Formula; Space group; System; Method; Remark; Result
Ti3SiC2; P6_3/mmc; vacancy-mediated migration of chromium, substituting for Si, as a complex with a vacant Si site; PBEsol on r²SCAN geometries; "the same calculation in r2SCAN missed its lab check; diffusion in real samples may be far faster"; activation energy of diffusion with equilibrium vacancies, referenced to bulk Si 3.31 eV
non-crystalline Al2O3 layer over a non-crystalline SiO2 underlayer; -; "O atom (bonded to 2 Si at 1.57 to 1.78 Å with an angle of 152°; 2.3 Å from the defect's centre; 5.6 Å into the amorphous SiO2 from the interface) at interstitial H (charge -1; 4.5 Å into the amorphous SiO2 from the interface) in a stack"; PBEsol ΔSCF on HSE06 geometries; "atoms' shifts narrowly missed their lab check; one small model of the interface; includes this model's interface dipole"; "core-level shift (CLS) of O 1s from its mean binding energy inside the pristine (defect-free) amorphous Al2O3 -2.11 eV; O 1s initial-state shift with respect to the average binding energy in the interior of the amorphous Al2O3 without the defect -2.40 eV; final-state contribution to the O 1s core-level shift relative to the mean line inside defect-free amorphous Al2O3 0.29 eV"
adatom-reconstructed clean Si(111)-2×2; -; "reaction GeH3SiH3(g) → GeH2SiH3* + H* (dissociative adsorption; GeH2SiH3 goes to the Si adatom and H to the Si rest atom) at an adatom and the nearest rest atom (bare Si and bare Si), in-plane supercell area 1.54 nm²"; transition-state theory on HSE06-D3(BJ)//r²SCAN+rVV10; r2SCAN+rVV10 missed its lab check on barriers; "log10 of the number of barrier crossings per second per free site from the gas at 1 Torr, 400 °C 3.5; log10 of the number of barrier crossings per second per free site from the gas at 1 Torr, 600 °C 3.3; log10 of the number of barrier crossings per second per free site from the gas at 1 Torr, 800 °C 3.2; log10 of the number of barrier crossings per second per free site from the gas at 1 Torr, 1000 °C 3.2; base-10 logarithm of the rate constant (s⁻¹) at 400 °C, with the adsorbed state as the initial state 9.9; base-10 logarithm of the rate constant (s⁻¹) at 600 °C, with the adsorbed state as the initial state 10.4"
bare TiN(100) surface; -; Sn atom (bonded to 4 Cl) of intact adsorbed SnCl4, adsorbed at a surface density of 0.86 × 10¹⁴ per cm²; RPBE ΔSCF on r²SCAN+rVV10 geometries; "its lab check passed, but had no case like this; its calibration, in a metal, may not carry over"; E_B(Sn 3d5/2) (E_F = 0, calibrated to one experimental line) 486.80 eV